Calculated properties

Within r2SCAN+rVV10, a slab model of the monoclinic HfO2 (001) surface (P21/c, free-standing, 6 cation layers) (2×1 cell, bare, doped with 1 N for O and 1 F for O per 53 Å² cell, dopants in the middle layers) (remark: not checked against measurements) is found to have a mean number of cations bound to F of 3, a mean bond length of F of 2.220 Å, a mean Bader charge of F of -0.80 e, a mean number of cations bound to N of 4, a mean bond length of N of 2.120 Å and a mean Bader charge of N of -1.68 e.